With r2SCAN+SOC, we obtain for the (010) surface of orthorhombic PtNiSi₂ [Pmc2₁] (17.3 Å thick layer) a work function of 4.72 eV.
Calculations on a nanosheet of monoclinic MoReS₄ [Pm] (2 ML) with LDA+SOC yield a work function of 4.70 eV.
Calculations on the (001) surface of monoclinic NiCoB₂ [P2₁/m] (16.0 Å thick layer) with r2SCAN+rVV10 yield a work function of 4.67 eV.
Calculations on the (001) surface of SrRuO3 [Pnma] (11.1 Å film) with PBE+rVV10L yield a work function of 4.49 eV. When SrRuO3 (Pnma) is measured, the work function is 5.3 eV.
Calculations on a nanosheet of rhombohedral GeSb₂SeTe₃ [R3m] (2 ML) with DFT (LDA) (remark: doubtful) yield a work function of 4.38 eV.
With DFT (LDA), we obtain for the (0001) surface of trigonal Te (9.9 Å thick layer) a work function of 4.61 eV. Experiment gives Te (A8, P3121) a work function of 4.76 eV (photoelectric).
Calculations on the (100) surface of Cd2SSe [P4/nmm] (10.0 Å film) with r2SCAN+D4 yield a work function of 4.67 eV.
With DFT (LDA), we obtain for the (001) surface of orthorhombic CoB [Pnma] (3.9 Å thick layer) a work function of 5.47 eV.
Calculations on the (010) surface of orthorhombic NiGe [Pnma] (5.2 Å thick layer) with DFT-PBE yield a work function of 4.44 eV.
Calculations on the (111) surface of fluorite-type CoSi₂ (18.4 Å thick layer) with r2SCAN+rVV10 yield a work function of 5.30 eV. When CoSi2 (Fm-3m) is measured, the work function is 4.62 eV (polycrystal).
Calculations on the (112̄0) surface of hexagonal TiMoN₂ [P6̄m2] (4.3 Å thick layer) with DFT-PBE yield a work function of 3.86 eV.
With rev-vdW-DF2, we obtain for the (101̄0) surface of trigonal LiAuSn₂ [P3̄m1] (11.3 Å thick layer) a work function of 4.07 eV.
Calculations on a sheet of HfSnS2Se2 [Pm] (1 layer) with r2SCAN+rVV10 (remark: doubtful) yield a work function of 6.12 eV.
Calculations on the (100) surface of monoclinic CoGe (17.4 Å thick layer) with DFT-PBEsol yield a work function of 4.29 eV.
With DFT (LDA), we obtain for the (010) surface of orthorhombic Zr₃CN₂ [Immm] (9.3 Å thick layer) a work function of 2.63 eV.
With DFT (r2SCAN), we obtain for the (0001) surface of dhcp Al (16.5 Å thick layer) a work function of 4.15 eV. In experiments on Al (phase not stated), the work function is 4.28 eV (electrode, literature value used for barrier calculation).
Calculations on the (101̄0) surface of hexagonal CoTe [P6₃/mmc] (13.3 Å thick layer) with DFT-PBE yield a work function of 4.32 eV.
Calculations on a slab model of the (100) surface of LaCoSi (roughly 8 angstroms thick, using the ordered phase's crystallographic axes, outermost silicon atoms replaced by gallium) with hybrid DFT (HSE06) (remark: doubtful: this k-mesh is coarse for a metal) yield a work function of 3.22 eV.
Calculations on a slab model of the (110) surface of CeS (roughly 10 angstroms thick) with DFT-PBE yield a work function of 2.43 eV.
Calculations on a sheet of MnFeP2Te6 [R3] (1 layer) with r2SCAN+rVV10 (remark: doubtful) yield a work function of 4.69 eV.
Calculations on the (101̄1) surface of rhombohedral GeSb₂Te₄ [R3̄m] (11.0 Å thick layer) with DFT-PBEsol yield a work function of 4.78 eV.
Calculations on a slab model of the (110) surface of IrCuAl₂ (ca. 8 Å thick, outermost aluminum exchanged for titanium) with DFT-PBE yield a work function of 4.17 eV.
With DFT (r2SCAN), we obtain for the (111) surface of cubic Ir₂P [Fm3̄m] (9.7 Å thick layer) a work function of 4.98 eV.
With DFT (r2SCAN), we obtain for the (112̄0) surface of hexagonal ordered TiSe₀.₅S₀.₅ [P6̄m2] (6.6 Å thick layer) a work function of 4.02 eV.
With BLYP, we obtain for the (110) surface of ThSi2-type BaGe₂ (6.7 Å thick layer) a work function of 2.44 eV.
With DFT-PBEsol, we obtain for a slab model of the (100) surface of NiSi (ca. 10 Å thick, outermost silicon exchanged for aluminum) a work function of 4.17 eV.
Calculations on a slab model of the (0001) surface of TaGe₂ (ca. 11 Å thick, outermost germanium exchanged for arsenic) with DFT-PBEsol yield a work function of 4.40 eV.
Calculations on a nanosheet of monoclinic ordered MoS₀.₇₅Te₁.₂₅ [Pm] (2 ML) with PBE+D3(BJ) (remark: doubtful) yield a work function of 4.34 eV.
With DFT (r2SCAN), we obtain for the (112̄0) surface of trigonal TiTaC [P3m1] (10.7 Å thick layer) a work function of 3.38 eV.
Calculations on the (010) surface of monoclinic ordered Zr₀.₅Ti₀.₅Si [P2₁/m] (7.4 Å thick layer) with DFT (LDA) yield a work function of 3.97 eV.
With DFT-PBEsol, we obtain for the (001) surface of ZrTi4N5 [I4/m] (6.4 Å film) a work function of 2.80 eV.
With DFT-PBE, we obtain for a slab model of the (110) surface of CoTi (roughly 12 angstroms thick) a work function of 4.12 eV.